First-principles data

HISS run on O vacancy with added 2 H near the interface of amorphous Al2O3 on β-Ga2O3(-201), 1.1 Å into the amorphous Al2O3 from interface 1 (remark: one site in one model; the passivant doesn't stay bonded at the defect; a nearby site is lower; a lower state of another sort isn't counted; includes a wider rearrangement of the stack; its depth differs with its charge; the same calculation in HSE06 missed its lab check) finished: (+4/+2) charge transition level above the VBM of β-Ga2O3 = 2.51 eV